Calculated properties

Within r2SCAN on r2SCAN+rVV10 geometries, intact adsorbed BCl3 on α-quartz SiO2(10-10) with 7.6 vicinal silanols per nm² (coverage 0.76 per nm²) is found to have an adsorption-induced vacuum level shift ΔE_vac (relative to the surface without adsorbate) of 0.59 eV. Within r2SCAN on r2SCAN+rVV10 geometries, intact adsorbed acetic acid on hydroxylated α-Al2O3(1-102), with 4.1 terminal OH and 4.1 bridging OH per nm² (coverage 0.82 per nm²) (remark: a bond of the surface opens) is found to have an adsorption-induced vacuum level shift ΔE_vac (relative to the surface without adsorbate) of -0.40 eV.